Q: What does DFT (r2SCAN) give for Al dopant at the coincident-lattice interphase boundary between Ru(0001) and body-centred cubic Ta(110) (one solute atom per 0.76 nm², with Ta strained 0.2% and -1.8% to fit a 6:5 surface-cell match at 19.5° rotation) (remark: this method missed its lab check; an idealized interface, with no sites tried inside the Ta; the conductor would break within itself first)?
A: The ΔW_sep per solute atom (Rice-Wang), solute on the Ru fracture surface, negative for embrittlement is -0.76 eV and the segregation-induced change in ideal work of fracture per unit area, solute ending up on the Ru fracture surface is -0.16 J m-2.

Task: estimate the DFT-PBEsol result for carbon substituting for silicon at the Σ3 (112)[1-10] symmetric tilt grain boundary in fluorite CoSi2 (one impurity atom per 1.04 nm²) (remark: not checked against measurements; the fracture surfaces are metastable).
Answer: Rice-Wang ΔW_sep per solute, no solute migration to a better surface site after cleavage (< 0 embrittling) -0.46 eV

Task: estimate the RPBE result for As substituting for Si at the coincidence interface of C54 TiSi2(001) with Ti-terminated TiN(111) (1 solute atom/1.38 nm², supercell matching 7:19 surface cells, rotation θ = 4.2°, ε(TiN) = -3.1%, -3.6%, with a < b < c) (remark: the same calculation in r2SCAN missed its lab check; an idealized interface, with no sites tried inside the TiN; the host has moments that may be an artifact; the interface was relaxed in a higher electronic state; the conductor would break within itself first).
Answer: solute-induced change in the work of separation per solute atom in the Rice-Wang model, solute on the TiSi2 side after fracture (negative = embrittling) -0.46 eV

Task: estimate the DFT-PBEsol result for S at the Σ3 (110) twist grain boundary in bcc Mo (one solute atom per 0.84 nm²) (remark: only its sign in r2SCAN was checked against measurements).
Answer: change in ideal work of separation per segregant atom, Rice-Wang thermodynamic model, segregant at its most favourable site on either fracture surface (negative if embrittling) -3.51 eV

Q: What does RPBE give for P substituting for Al at the (211) twin boundary in θ-CuAl2 (one impurity atom per 0.74 nm²) (remark: not checked against measurements; a lower, rearranged form isn't counted)?
A: The change in ideal work of separation per segregant atom, Rice-Wang thermodynamic model, segregant at its most favourable site on either fracture surface (negative if embrittling) is -0.51 eV.

Q: What does DFT (r2SCAN) give for W at the Ru(0001)/β-Si3N4(0001) coincidence interface (1.58 nm² of interface per solute atom, surface cell ratio 25:3, relative rotation 30°, residual Si3N4 strain 2.6% / 2.6%) (remark: this method missed its lab check; an idealized interface, with no sites tried inside the Si3N4; may not be fully relaxed; includes a transfer of charge that parted faces wouldn't have)?
A: The solute-induced change in the work of separation per solute atom in the Rice-Wang model, solute on the Si3N4 side after fracture (negative = embrittling) is 3.01 eV and the ΔW_sep (solute on the Si3N4 fracture surface) is 0.30 J m-2.

Q: What does DFT-PBEsol give for the Σ5 (310)[001] symmetric tilt coincidence-site-lattice boundary in CsCl-type RhAl with P occupying the Al site (one impurity atom per 0.84 nm²) (remark: not checked against measurements)?
A: The change in ideal work of separation per segregant atom, Rice-Wang thermodynamic model, segregant at its most favourable site on either fracture surface (negative if embrittling) is -1.19 eV.

Q: What does RPBE give for Si at the Σ5 (001) twist grain boundary in fcc Cu (one solute atom per 0.64 nm²) (remark: only its sign in r2SCAN was checked against measurements)?
A: The change in ideal work of separation per segregant atom, Rice-Wang thermodynamic model, segregant at its most favourable site on either fracture surface (negative if embrittling) is -0.04 eV.

Q: What does RPBE give for NiAl(110) / cubic 3C-SiC(111) (Si-terminated) coincidence interface containing interstitial O (1.16 nm² of interface per solute atom, surface cell ratio 10:14, relative rotation 10.9°, residual SiC strain 1.4% / -0.6%) (remark: the same calculation in r2SCAN missed its lab check; an idealized interface, with no sites tried inside the SiC)?
A: The solute-induced change in the work of separation per solute atom in the Rice-Wang model, solute on the NiAl side after fracture (negative = embrittling) is 0.47 eV.

Q: What does DFT-PBEsol give for interstitial H segregated to the (112)[1-10] STGB of C11b-structured WSi2 (one impurity atom per 0.82 nm²) (remark: not checked against measurements)?
A: The change in ideal work of separation per segregant atom, Rice-Wang thermodynamic model, segregant at its most favourable site on either fracture surface (negative if embrittling) is -0.67 eV.

Q: What does RPBE give for S at the coincidence interface of Cu(111) with bcc Ta(110) (one solute atom per 0.78 nm², matched at 14:10 surface cells, rotated by 10.2°, Ta strained by 3.1% and -2.7%) (remark: the same calculation in r2SCAN missed its lab check; an idealized interface, with no sites tried inside the Ta; the conductor would break within itself first)?
A: The ΔW_sep per solute atom (Rice-Wang), solute on the Cu fracture surface, negative for embrittlement is -0.14 eV.

Q: What does RPBE give for S substituting for W at the tetragonal WSi2(110)/Ta-terminated WC-type TaN(0001) coincidence interface (0.71 nm² of interface per solute atom, surface cell ratio 4:9, relative rotation 0.2°, residual TaN strain 3.1% / 2.3%) (remark: the same calculation in r2SCAN missed its lab check; an idealized interface, with no sites tried inside the TaN; the conductor would break within itself first)?
A: The solute-induced change in the work of separation per solute atom in the Rice-Wang model, solute on the TaN side after fracture (negative = embrittling) is -4.72 eV.

Q: What does DFT-PBEsol give for Mg segregated at the Σ5 (310)[001] symmetric tilt grain boundary in fcc Al (one impurity atom per 1.01 nm²) (remark: only its sign in r2SCAN was checked against measurements)?
A: The Rice-Wang ΔW_sep per solute, no solute migration to a better surface site after cleavage (< 0 embrittling) is 0.14 eV.

Q: What does DFT-PBEsol give for H at the Ru(0001)/TiN(111) coincidence interface with N-terminated TiN (1.01 nm² of interface per solute atom, surface cell ratio 16:13, relative rotation 13.9°, residual TiN strain 0.3% / 0.3%) (remark: the same calculation in r2SCAN missed its lab check; an idealized interface, with no sites tried inside the TiN)?
A: The ΔW_sep per solute atom (Rice-Wang), solute on the Ru fracture surface, negative for embrittlement is -0.94 eV.

Task: estimate the DFT (r2SCAN) result for the Ir(111)/Si-terminated 3C-SiC(111) coincidence interface containing S (0.77 nm² of interface per solute atom, surface cell ratio 4:3, relative rotation 30°, residual SiC strain 1.9% / 1.9%) (remark: this method missed its lab check; an idealized interface, with no sites tried inside the SiC; the conductor would break within itself first; includes a transfer of charge that parted faces wouldn't have).
Answer: solute-induced change in the work of separation per solute atom in the Rice-Wang model, solute on the SiC side after fracture (negative = embrittling) -3.57 eV and ΔW_sep (solute on the SiC fracture surface) -0.74 J m-2

Task: estimate the DFT-PBEsol result for Ti_Al at the Σ5 (210)[001] STGB in L1₂ Al3Sc (one impurity atom per 1.12 nm²) (remark: not checked against measurements).
Answer: change in ideal work of separation per segregant atom, Rice-Wang thermodynamic model, segregant at its most favourable site on either fracture surface (negative if embrittling) 0.22 eV

Q: What does DFT (r2SCAN) give for S at the coincidence-site interface formed by Rh(111) and wurtzite-type AlN(000-1) with N termination (0.75 nm² of interface per solute atom, surface cell ratio 4:3, relative rotation 30°, residual AlN strain -0.1% / -0.1%) (remark: this method missed its lab check; an idealized interface, with no sites tried inside the AlN; includes a transfer of charge that parted faces wouldn't have)?
A: The solute-induced change in the work of separation per solute atom in the Rice-Wang model, solute on the AlN side after fracture (negative = embrittling) is -0.26 eV and the ΔW_sep (solute on the AlN fracture surface) is -0.06 J m-2.

Task: estimate the DFT (r2SCAN) result for Sb on an interfacial Si site (coherent interface, C54 TiSi2(001) / O-terminated α-quartz SiO2(0001)) (1 solute atom/0.59 nm², supercell matching 1:1 surface cells, rotation θ = 0.1°, ε(SiO2) = -2.9%, -3.4%, with a < b < c) (remark: this method missed its lab check; an idealized interface, with no sites tried inside the SiO2; the host has moments that may be an artifact; the conductor would break within itself first; the fracture surfaces are metastable; the bare oxygen-rich face may have a lower form).
Answer: solute-induced change in the work of separation per solute atom in the Rice-Wang model, solute on the TiSi2 side after fracture (negative = embrittling) -0.91 eV and ΔW_sep (solute on the TiSi2 fracture surface) -0.25 J m-2

Q: What does DFT (r2SCAN) give for interstitial O at the Σ3 (111)[1-10] symmetric tilt grain boundary in fluorite NiSi2 (one solute atom per 0.88 nm²) (remark: not checked against measurements)?
A: The change in ideal work of separation per segregant atom, Rice-Wang thermodynamic model, segregant at its most favourable site on either fracture surface (negative if embrittling) is 0.24 eV, the work of separation with solute minus that without, per area (solute at the most stable site of either fracture surface) is 0.04 J m-2 and the E(solute at its most stable site on either fracture surface) − E(solute on an interstitial site in bulk NiSi2) is -1.47 eV.

Task: estimate the DFT-PBEsol result for Cl segregated at the Σ5 (310)[001] symmetric tilt grain boundary in fcc Ir (one impurity atom per 0.94 nm²) (remark: only its sign in r2SCAN was checked against measurements).
Answer: change in ideal work of separation per segregant atom, Rice-Wang thermodynamic model, segregant at its most favourable site on either fracture surface (negative if embrittling) -4.71 eV

Task: estimate the DFT-PBEsol result for Ti substituting for Al at the Σ5 (310)[001] symmetric tilt grain boundary in CsCl-type NiAl (one solute atom per 0.78 nm²) (remark: not checked against measurements).
Answer: change in ideal work of separation per segregant atom, Rice-Wang thermodynamic model, segregant at its most favourable site on either fracture surface (negative if embrittling) 0.08 eV

Q: What does DFT (r2SCAN) give for C substituting for Si at the coincidence interface of B20 CoSi(001) with N-terminated TiN(111) (1.15 nm² of interface per solute atom, surface cell ratio 6:15, relative rotation 0°, residual TiN strain 1.5% / -2.4%) (remark: this method missed its lab check; an idealized interface, with no sites tried inside the TiN; may not be fully relaxed; the host has moments that may be an artifact; the interface was relaxed in a higher electronic state)?
A: The solute-induced change in the work of separation per solute atom in the Rice-Wang model, solute on the TiN side after fracture (negative = embrittling) is 1.69 eV and the ΔW_sep (solute on the TiN fracture surface) is 0.24 J m-2.

Q: What does DFT-PBEsol give for Cl at the Σ7 (0001) twist grain boundary in hcp Ru (one solute atom per 1.33 nm²) (remark: only its sign in r2SCAN was checked against measurements)?
A: The change in ideal work of separation per segregant atom, Rice-Wang thermodynamic model, segregant at its most favourable site on either fracture surface (negative if embrittling) is -4.88 eV.

Task: estimate the DFT (r2SCAN) result for interstitial N at the coincidence interface of RuAl(110) with N-terminated TiN(111) (1.64 nm² of interface per solute atom, surface cell ratio 13:21, relative rotation 11.3°, residual TiN strain 1.7% / -1.2%) (remark: this method missed its lab check; an idealized interface, with no sites tried inside the TiN; the host has moments that may be an artifact).
Answer: solute-induced change in the work of separation per solute atom in the Rice-Wang model, solute on the RuAl side after fracture (negative = embrittling) -1.16 eV and ΔW_sep (solute on the RuAl fracture surface) -0.11 J m-2

Q: What does DFT-PBEsol give for B in place of Si at the B20 CoSi(001) ∥ O-terminated α-quartz SiO2(0001) coincidence interface (1.54 nm² of interface per solute atom, surface cell ratio 8:7, relative rotation 0°, residual SiO2 strain 2.9% / 1.8%) (remark: the same calculation in r2SCAN missed its lab check; an idealized interface, with no sites tried inside the SiO2; the partner has distorted; the host has moments that may be an artifact; the interface was relaxed in a higher electronic state; the conductor would break within itself first; the fracture surfaces are metastable; the bare oxygen-rich face may have a lower form)?
A: The solute-induced change in the work of separation per solute atom in the Rice-Wang model, solute on the CoSi side after fracture (negative = embrittling) is -0.39 eV.

Q: What does DFT (r2SCAN) give for H at the coincidence interface of Al(111) with Al2-terminated α-Al2O3(0001) (0.83 nm² of interface per solute atom, surface cell ratio 3:1, relative rotation 30°, residual Al2O3 strain 2.8% / 2.8%) (remark: this method missed its lab check; an idealized interface, with no sites tried inside the Al2O3; the interface's composition is only metastable; the fracture surfaces are metastable; may not be fully relaxed; the host has moments that may be an artifact; the conductor would break within itself first)?
A: The ΔW_sep per solute atom (Rice-Wang), solute on the Al fracture surface, negative for embrittlement is 0.16 eV and the segregation-induced change in ideal work of fracture per unit area, solute ending up on the Al fracture surface is 0.03 J m-2.

Task: estimate the DFT (r2SCAN) result for P substituting for Al at the metastable form of the coincidence interface of IrAl(110) with O-terminated α-quartz SiO2(0001) (1.27 nm² of interface per solute atom, surface cell ratio 10:6, relative rotation 0°, residual SiO2 strain 1.4% / -0.6%) (remark: this method missed its lab check; an idealized interface, with no sites tried inside the SiO2; the partner has distorted; the clean interface may be only metastable; the host has moments that may be an artifact; the conductor would break within itself first; the fracture surfaces are metastable; the bare oxygen-rich face may have a lower form).
Answer: solute-induced change in the work of separation per solute atom in the Rice-Wang model, solute on the IrAl side after fracture (negative = embrittling) -2.07 eV and ΔW_sep (solute on the IrAl fracture surface) -0.26 J m-2

Q: What does DFT (r2SCAN) give for S at the coincidence interface of Mo(110) with N-terminated TiN(111) (one solute atom per 0.98 nm², matched at 14:13 surface cells, rotated by 0.8°, TiN strained by 0.2% and -2.7%) (remark: this method missed its lab check; an idealized interface, with no sites tried inside the TiN; the fracture surfaces are metastable)?
A: The solute-induced change in the work of separation per solute atom in the Rice-Wang model, solute on the TiN side after fracture (negative = embrittling) is -0.36 eV and the ΔW_sep (solute on the TiN fracture surface) is -0.06 J m-2.

Task: estimate the DFT (r2SCAN) result for Pt at the coincidence interface of Cu(111) with Ru(0001) (one solute atom per 0.72 nm², matched at 13:12 surface cells, rotated by 16.1°, Ru strained by -2.7% and -2.7%) (remark: this method missed its lab check; an idealized interface, with no sites tried inside the Ru; the conductor would break within itself first).
Answer: ΔW_sep per solute atom (Rice-Wang), solute on the Ru fracture surface, negative for embrittlement 1.09 eV and segregation-induced change in ideal work of fracture per unit area, solute ending up on the Ru fracture surface 0.24 J m-2

Q: What does RPBE give for Ti at the coincidence-site interface formed by Mo(110) and wurtzite-type AlN(000-1) with N termination (0.84 nm² of interface per solute atom, surface cell ratio 6:5, relative rotation 19.5°, residual AlN strain 1.4% / -0.6%) (remark: the same calculation in r2SCAN missed its lab check; an idealized interface, with no sites tried inside the AlN; includes a transfer of charge that parted faces wouldn't have)?
A: The solute-induced change in the work of separation per solute atom in the Rice-Wang model, solute on the AlN side after fracture (negative = embrittling) is -4.33 eV.

Q: What does RPBE give for bcc W Σ5 (310)[001] symmetrical tilt grain boundary with F impurity (one impurity atom per 0.79 nm²) (remark: only its sign in r2SCAN was checked against measurements)?
A: The Rice-Wang ΔW_sep per solute, no solute migration to a better surface site after cleavage (< 0 embrittling) is -4.15 eV.

Task: estimate the RPBE result for Sn segregant at the Ta-terminated Cu(111)/WC-type TaN(0001) coincidence interface (0.66 nm² of interface per solute atom, surface cell ratio 4:3, relative rotation 30°, residual TaN strain -0.6% / -0.6%) (remark: the same calculation in r2SCAN missed its lab check; an idealized interface, with no sites tried inside the TaN; the conductor would break within itself first).
Answer: ΔW_sep per solute atom (Rice-Wang), solute on the Cu fracture surface, negative for embrittlement -1.03 eV